Calculated properties

trigonal Zn$_4$Zr$_3$TiN$_8$ (space group P3m1) | r²SCAN | shear modulus 81 GPa | Young's modulus 213 GPa
monoclinic K$_4$CuIn$_5$Se$_{10}$ (space group Cc) | r²SCAN | shear modulus 12 GPa | Young's modulus 30 GPa
monoclinic MgPtO$_3$ (space group C2/m) | r²SCAN | shear modulus 75 GPa | Young's modulus 194 GPa
cubic TiV$_2$O$_7$ (space group Pa$\bar{3}$) | r²SCAN | shear modulus 39 GPa | Young's modulus 97 GPa